Calculated properties

Formula	System	Theory	Remark	Energy of adsorption before reaction, with negative values for bound states [eV]	E(product) − E(separated reactants) [eV]
Cl-covered Si(001)-2×1 with rebonded SB steps	reaction GeH2(g) + Cl* → GeH2Cl* (insertion in a surface bond) at a surface Si atom that is rebonded to a step, 4.73 nm² cell	rev-vdW-DF2//r2SCAN+rVV10	not checked against measurements	-1.15	-1.73
α-cristobalite SiO2(101) with 4.9 single silanols per nm²	reaction O-AlMe2* + O3 → O-AlMe(CH2-OOOH)* (oxidant's insertion; following O-H* + AlMe3 → O-AlMe2* + CH4; the grafted Al is bonded to one O and one OH of the surface), 1.63 nm² cell	RPBE//r2SCAN+rVV10	not checked against measurements	-0.03	-0.94